DFT results

With r2SCAN meta-GGA, we obtain for niobium-doped β-Ga<sub>2</sub>O<sub>3</sub> (C2/m) at a doping level of 6.3×10²⁰ cm⁻³ (1.67% of the gallium sites) (periodic array of neutral dopants, site beside 6 O, at the undoped r2SCAN lattice, site symmetry m) (remark: not checked against measurements; dopant states pin the Fermi level, so the carrier count is an estimate) a spin-orbit correction to the Fermi energy measured from the conduction band minimum of the undoped host with rigid bands at the same electron density of 0.000 eV.
With r2SCAN meta-GGA, we obtain for CdTe (F-43m) with Cl on 3.12% of the Te sites (4.5×10²⁰ cm⁻³) (periodic array of neutral dopants, at the undoped r2SCAN+rVV10 lattice) (remark: not checked against measurements) a spin-orbit correction to the Fermi energy measured from the conduction band minimum of the undoped host with rigid bands at the same electron density of 0.006 eV.
With r2SCAN meta-GGA, we obtain for SiGe:Be (F-43m, N_Be = 3.7×10²⁰ cm⁻³, 1.56% of Ge sites) (ordered alloy, periodic array of neutral dopants, at the undoped r2SCAN lattice) (remark: not checked against measurements) a change in Fermi level penetration into the valence band caused by the spin–orbit interaction (undoped host, rigid-band model, matched hole concentration) of 0.055 eV.
With r2SCAN meta-GGA, we obtain for Ta-substituted α-Ga<sub>2</sub>O<sub>3</sub> (R-3c) ([Ta] = 2.6×10²¹ cm⁻³, 6.25% of Ga sites) (periodic array of neutral dopants, at the undoped r2SCAN lattice) (remark: not checked against measurements; dopant states pin the Fermi level, so the carrier count is an estimate) a spin-orbit correction to the Fermi energy measured from the conduction band minimum of the undoped host with rigid bands at the same electron density of 0.000 eV.
With r2SCAN meta-GGA, we obtain for wurtzite CdS (P63mc) with Br on 2.78% of the S sites (5.5×10²⁰ cm⁻³) (periodic array of neutral dopants, at the undoped r2SCAN+rVV10 lattice) (remark: not checked against measurements) a spin-orbit correction to the Fermi energy measured from the conduction band minimum of the undoped host with rigid bands at the same electron density of 0.000 eV.
Calculations on GaAlAs2 (P-4m2) with Cd on 6.25% of the Al sites (6.8×10²⁰ cm⁻³) (ordered alloy, periodic array of neutral dopants, at the undoped r2SCAN lattice) with r2SCAN meta-GGA (remark: not checked against measurements) yield a change in Fermi level penetration into the valence band caused by the spin–orbit interaction (undoped host, rigid-band model, matched hole concentration) of 0.087 eV.
With r2SCAN meta-GGA, we obtain for Si (Fd-3m) with Be on 3.12% of the Si sites (1.5×10²¹ cm⁻³) (periodic array of neutral dopants, at the undoped r2SCAN lattice) (remark: not checked against measurements) a change in Fermi level penetration into the valence band caused by the spin–orbit interaction (undoped host, rigid-band model, matched hole concentration) of 0.015 eV.